Calculated properties

formula & theory & remark & reaction barrier measured from the adsorbed reactant [eV] \\
\hline
reaction Ru(C2H5)Cp(CO)* → Ru(C2H5)(CO)* + (Cp)* on Ru(10-15) & r²SCAN+rVV10//rev-vdW-DF2 & the same calculation in rev-vdW-DF2 missed its lab check; the barrier may be too low, as DFT didn't follow the whole path; the barrier may be far too high, as the path may not begin at the reactant's lowest pose & 0.53 \\